When an O atom (of a hydroxyl; neighbours Ga at 1.87 Å (which has 4 O), Ga at 2.15 Å (5 O), In at 2.34 Å (6 O); H at 0.995 Å; 1.0 Å from the defect) at interstitial H (charge +1; as a hydroxyl; nearest metals Ga at 2.2 Å, Zn at 2.4 Å, Ga at 2.7 Å, In at 2.8 Å and In at 2.9 Å) in amorphous indium gallium zinc oxide with an atomic ratio of In:Ga:Zn = 1:4:1 (broadened by 1 eV, energy scale aligned to the experimental peak of ZnO) is calculated with LAK with a full core hole on r2SCAN geometries (remark: not checked against measurements; a learned potential made the glass), the cross section at the 1st of 3 maxima in the O K-edge NEXAFS spectrum is 1.22 Mb, the X-ray absorption cross-section σ at the 2nd of 3 O K-edge peaks is 0.87 Mb and the O K-edge XANES peak cross-section (peak 3 of 3) is 0.50 Mb.
We ran r2SCAN with a full core hole on an O atom (neighbours Ga at 1.83 Å (which has 4 O), Ga at 1.84 Å (4 O), In at 2.27 Å (6 O)) in amorphous indium gallium zinc oxide with an atomic ratio of In:Ga:Zn = 2:2:1 (melt-quench model no. 8, without defects, 1 eV smearing, energy calibration from the experimental ZnO peak position) (remark: not checked against measurements; a learned potential made the glass) and found that its cross section at the 1st of 4 maxima in the O K-edge NEXAFS spectrum is 0.78 Mb, its X-ray absorption cross-section σ at the 2nd of 4 O K-edge peaks is 0.90 Mb, its O K-edge XANES peak cross-section (peak 3 of 4) is 0.87 Mb and its O K-edge XAS peak cross-section (peak 4 of 4) is 0.43 Mb.
We ran r2SCAN with half a core hole on an O atom (neighbours Ga at 1.81 Å (which has 4 O), Zn at 1.88 Å (3 O), Zn at 1.96 Å (4 O)) in amorphous GaZnO_x (Ga/Zn = 5/1) (melt-quench model no. 6, without defects, 1 eV smearing, energy calibration from the experimental ZnO peak position) (remark: not checked against measurements; a learned potential made the glass) and found that its cross section at the 1st of 4 maxima in the O K-edge NEXAFS spectrum is 0.80 Mb, its X-ray absorption cross-section σ at the 2nd of 4 O K-edge peaks is 1.18 Mb, its O K-edge XANES peak cross-section (peak 3 of 4) is 0.89 Mb and its O K-edge XAS peak cross-section (peak 4 of 4) is 0.46 Mb.
When an O atom (neighbours Ga at 1.84 Å (which has 4 O), Zn at 1.89 Å (4 O), Ga at 1.90 Å (4 O); 2.04 Å from the defect) at an O vacancy (charge +2; the missing O was bonded to 1 Ga and 2 Zn; nearest metals Zn at 1.9 Å, Ga at 2.2 Å, Zn at 2.6 Å, Ga at 3.2 Å and Ga at 3.9 Å) in amorphous GaZnO_x (Ga/Zn = 1/2) (broadened by 1 eV, energy scale aligned to the experimental peak of ZnO) is calculated with r2SCAN with half a core hole (remark: not checked against measurements; a learned potential made the glass; includes a lasting rearrangement of the glass), the cross section at the 1st of 3 maxima in the O K-edge NEXAFS spectrum is 1.17 Mb, the X-ray absorption cross-section σ at the 2nd of 3 O K-edge peaks is 1.12 Mb and the O K-edge XANES peak cross-section (peak 3 of 3) is 0.45 Mb.
When an O atom (neighbours Ga at 1.86 Å (which has 4 O), In at 2.05 Å (4 O), In at 2.37 Å (6 O); 2.42 Å from the defect) at an O vacancy (charge 0; the missing O was bonded to 2 In and 1 Ga; nearest metals In at 1.6 Å, Ga at 1.6 Å, In at 2.3 Å, In at 3.2 Å and Ga at 3.5 Å) in amorphous In-Ga oxide (In:Ga = 3:1) (1 eV broadening, energy scale calibrated to ZnO's measured peak) is calculated with r2SCAN with half a core hole (remark: not checked against measurements; a learned potential made the glass), the cross section at the 1st of 5 maxima in the O K-edge NEXAFS spectrum is 0.66 Mb, the X-ray absorption cross-section σ at the 2nd of 5 O K-edge peaks is 0.87 Mb, the O K-edge XANES peak cross-section (peak 3 of 5) is 0.91 Mb, the O K-edge XAS peak cross-section (peak 4 of 5) is 0.79 Mb and the O K-edge XAS peak cross-section (peak 5 of 5) is 0.42 Mb.
When an O atom (neighbours Ga at 1.89 Å (which has 4 O), Zn at 1.96 Å (4 O), In at 2.24 Å (5 O), Zn at 2.27 Å (5 O)) in amorphous indium gallium zinc oxide with an atomic ratio of In:Ga:Zn = 5:1:6 (melt-quench model no. 6, without defects, 1 eV smearing, energy calibration from the experimental ZnO peak position) is calculated with r2SCAN with half a core hole (remark: not checked against measurements; a learned potential made the glass), the cross section at the 1st of 3 maxima in the O K-edge NEXAFS spectrum is 1.13 Mb, the X-ray absorption cross-section σ at the 2nd of 3 O K-edge peaks is 0.94 Mb and the O K-edge XANES peak cross-section (peak 3 of 3) is 0.41 Mb.
When an O atom (neighbours Ga at 2.00 Å (which has 5 O), In at 2.09 Å (5 O), In at 2.13 Å (6 O)) in amorphous InGaO_x (In/Ga = 1/1) (melt-quench model no. 7, without defects, 1 eV smearing, energy calibration from the experimental ZnO peak position) is calculated with LAK with a full core hole on r2SCAN geometries (remark: not checked against measurements; a learned potential made the glass), the cross section at the 1st of 2 maxima in the O K-edge NEXAFS spectrum is 1.02 Mb and the X-ray absorption cross-section σ at the 2nd of 2 O K-edge peaks is 0.70 Mb.
We ran r2SCAN with a full core hole on an O atom (neighbours Ga at 1.97 Å (which has 5 O), Zn at 2.04 Å (4 O), In at 2.09 Å (5 O), In at 2.33 Å (7 O)) in amorphous indium gallium zinc oxide with an atomic ratio of In:Ga:Zn = 5:1:3 (melt-quench model no. 5, without defects, 1 eV smearing, energy calibration from the experimental ZnO peak position) (remark: not checked against measurements; a learned potential made the glass) and found that its cross section at the 1st of 2 maxima in the O K-edge NEXAFS spectrum is 0.97 Mb and its X-ray absorption cross-section σ at the 2nd of 2 O K-edge peaks is 0.77 Mb.
We ran r2SCAN with half a core hole on an O atom (neighbours Ga at 1.83 Å (which has 4 O), Ga at 1.84 Å (4 O), Ga at 1.95 Å (5 O)) in amorphous InGaO_x (In/Ga = 1/5) (melt-quench model no. 7, without defects, 1 eV smearing, energy calibration from the experimental ZnO peak position) (remark: not checked against measurements; a learned potential made the glass) and found that its cross section at the 1st of 3 maxima in the O K-edge NEXAFS spectrum is 1.16 Mb, its X-ray absorption cross-section σ at the 2nd of 3 O K-edge peaks is 0.96 Mb and its O K-edge XANES peak cross-section (peak 3 of 3) is 0.68 Mb.
We ran LAK with a full core hole on r2SCAN geometries on an O atom (neighbours Ga at 1.86 Å (which has 4 O), Ga at 1.86 Å (5 O), Zn at 1.93 Å (4 O)) in amorphous phase of InGaZnO4 (3 K/ps quench) (melt-quench model no. 6, without defects, 1 eV smearing, energy calibration from the experimental ZnO peak position) (remark: not checked against measurements; a learned potential made the glass) and found that its cross section at the 1st of 2 maxima in the O K-edge NEXAFS spectrum is 1.16 Mb and its X-ray absorption cross-section σ at the 2nd of 2 O K-edge peaks is 0.53 Mb.
We ran r2SCAN with a full core hole on an O atom (neighbours In at 2.03 Å (which has 6 O), In at 2.08 Å (5 O), In at 2.08 Å (6 O)) in amorphous indium gallium zinc oxide with an atomic ratio of In:Ga:Zn = 2:1:3 (melt-quench model no. 4, without defects, 1 eV smearing, energy calibration from the experimental ZnO peak position) (remark: not checked against measurements; a learned potential made the glass) and found that its cross section at the 1st of 2 maxima in the O K-edge NEXAFS spectrum is 1.08 Mb and its X-ray absorption cross-section σ at the 2nd of 2 O K-edge peaks is 0.79 Mb.
When an O atom (neighbours Ga at 1.87 Å (which has 5 O), Ga at 1.92 Å (5 O), Ga at 2.06 Å (5 O), Ga at 2.14 Å (5 O)) in amorphous indium gallium zinc oxide with an atomic ratio of In:Ga:Zn = 2:3:1 (melt-quench model no. 3, without defects, 1 eV smearing, energy calibration from the experimental ZnO peak position) is calculated with r2SCAN with half a core hole (remark: not checked against measurements; a learned potential made the glass), the cross section at the 1st of 3 maxima in the O K-edge NEXAFS spectrum is 1.09 Mb, the X-ray absorption cross-section σ at the 2nd of 3 O K-edge peaks is 1.23 Mb and the O K-edge XANES peak cross-section (peak 3 of 3) is 1.20 Mb.
When an O atom (neighbours Ga at 1.87 Å (which has 4 O), Zn at 1.95 Å (4 O), In at 2.07 Å (4 O); 3.2 Å from the defect) at an O vacancy (charge +2; the missing O was bonded to 1 In and 2 Ga; nearest metals In at 1.9 Å, Ga at 2.2 Å, Ga at 2.7 Å, Ga at 3.4 Å and Ga at 3.5 Å) in amorphous indium gallium zinc oxide with an atomic ratio of In:Ga:Zn = 3:2:1 (broadened by 1 eV, energy scale aligned to the experimental peak of ZnO) is calculated with r2SCAN with a full core hole (remark: not checked against measurements; a learned potential made the glass; includes a lasting rearrangement of the glass), the cross section at the 1st of 2 maxima in the O K-edge NEXAFS spectrum is 1.40 Mb and the X-ray absorption cross-section σ at the 2nd of 2 O K-edge peaks is 0.45 Mb.
We ran r2SCAN with a full core hole on an O atom (neighbours Zn at 1.96 Å (which has 4 O), Zn at 2.00 Å (4 O), Zn at 2.01 Å (4 O), In at 2.37 Å (6 O)) in amorphous In-Zn oxide (In:Zn = 1:3) (defect-free, quenched sample 6, 1 eV broadening, energy scale calibrated to ZnO's measured peak) (remark: not checked against measurements; a learned potential made the glass) and found that its cross section at the 1st of 3 maxima in the O K-edge NEXAFS spectrum is 1.00 Mb, its X-ray absorption cross-section σ at the 2nd of 3 O K-edge peaks is 0.90 Mb and its O K-edge XANES peak cross-section (peak 3 of 3) is 0.49 Mb.
We ran r2SCAN with half a core hole on an O atom (of a hydroxyl; neighbours Ga at 1.96 Å (which has 5 O), In at 2.26 Å (6 O), In at 2.26 Å (6 O); H at 1.004 Å; 1.0 Å from the defect) at interstitial H (charge +1; as a hydroxyl; nearest metals Ga at 2.5 Å, Ga at 2.5 Å, Zn at 2.6 Å, In at 2.7 Å and In at 2.7 Å) in amorphous indium gallium zinc oxide with an atomic ratio of In:Ga:Zn = 2:1:2 (broadened by 1 eV, energy scale aligned to the experimental peak of ZnO) (remark: not checked against measurements; a learned potential made the glass; includes a lasting rearrangement of the glass) and found that its cross section at the 1st of 2 maxima in the O K-edge NEXAFS spectrum is 0.79 Mb and its X-ray absorption cross-section σ at the 2nd of 2 O K-edge peaks is 1.67 Mb.
We ran r2SCAN with a full core hole on an O atom (neighbours Zn at 2.04 Å (which has 4 O), In at 2.11 Å (5 O), In at 2.18 Å (6 O)) in amorphous In-Zn oxide (In:Zn = 2:1) (defect-free, quenched sample 4, 1 eV broadening, energy scale calibrated to ZnO's measured peak) (remark: not checked against measurements; a learned potential made the glass) and found that its cross section at the 1st of 5 maxima in the O K-edge NEXAFS spectrum is 0.97 Mb, its X-ray absorption cross-section σ at the 2nd of 5 O K-edge peaks is 0.64 Mb, its O K-edge XANES peak cross-section (peak 3 of 5) is 0.69 Mb, its O K-edge XAS peak cross-section (peak 4 of 5) is 0.41 Mb and its O K-edge XAS peak cross-section (peak 5 of 5) is 0.41 Mb.